| formula | space group | system | method | remark | principal ¹³C hyperfine value (smallest in size) [MHz] | principal ¹³C hyperfine value (middle in size) [MHz] | principal ¹³C hyperfine value (largest in size) [MHz] | core-polarization part of the isotropic ¹³C hyperfine coupling [MHz] |
|---|---|---|---|---|---|---|---|---|
| 4H-SiC | P63mc | Mg on Si's site, 4H polytype, charge 0, spin 1, on the quasi-cubic site of Si, about Cs symmetry, nucleus: C with 3 Si at 1.84 to 1.85 Å and 1 Mg at 2.11 Å, 3.47 Å from the atom with the most spin, mean of 2 alike | hybrid DFT (HSE06) | - | 0.10 | -1.67 | 52.8 | -21.5 |
| diamond (carbon) | - | substitutional F (F_C), charge -1, spin 1, about C3v symmetry, nucleus: C with 3 C at 1.46 to 1.48 Å, with the most spin, mean of 3 alike | hybrid DFT (HSE06) | - | 49.0 | 49.4 | 139 | -34.9 |
| elemental silicon | - | interstitial C atom paired with substitutional C (Cᵢ–C_Si), charge 0, spin 1, about D2d symmetry, nucleus: C with 1 C at 1.42 Å and 2 Si at 1.90 Å, part of the defect and with the most spin, mean of 2 alike | hybrid DFT (HSE06) | - | -2.10 | -5.21 | 76.1 | -32.8 |
| aluminium nitride | - | C replacing Al (C_Al), charge 0, spin 1/2, about Cs symmetry, nucleus: C with 3 N at 1.48 to 1.49 Å, part of the defect and with the most spin | hybrid DFT (HSE06) | - | 46.9 | 47.0 | 273 | -92.1 |
| corundum (aluminium oxide) | - | N replacing O paired with C replacing O (N_O–C_O), charge +1, spin 1, about C1 symmetry, nucleus: C with 1 N at 1.37 Å and 3 Al at 2.02 to 2.14 Å, part of the defect and with the most spin | hybrid DFT (HSE06) | the ground state is unsure | -28.8 | 43.5 | 64.1 | -61.2 |
| β-Si3N4 | P63/m | interstitial C, charge +3, spin 1/2, about Cs symmetry, nucleus: C with 3 N at 1.41 to 1.43 Å and 2 Si at 2.18 Å, part of the defect and with the most spin | hybrid DFT (HSE06) | - | 171 | 172 | 357 | -68.6 |
| monoclinic ordered Hf₀.₅Zr₀.₅O₂ | Pc, No. 7 | C replacing O (C_O), polar orthorhombic phase, Hf and Zr in alternate (001) planes, charge +3, spin 1/2, on the O site with 2 Hf and 2 Zr at a mean 2.19 Å, about C1 symmetry, nucleus: C with 2 O at 1.38 to 1.39 Å, 1 Hf at 2.26 Å and 2 Zr at 2.32 to 2.74 Å, part of the defect and with the most spin | hybrid DFT (HSE06) | - | 6.45 | 10.4 | 198 | -70.5 |
| α-quartz silicon dioxide | - | C replacing Si paired with C replacing Si (C_Si–C_Si), charge +1, spin 1/2, about C1 symmetry, nucleus: C with 3 O at 1.20 to 1.34 Å, part of the defect, 2.62 Å from the atom with the most spin | hybrid DFT (HSE06) | - | -1.01 | -1.09 | 1.71 | 0.02 |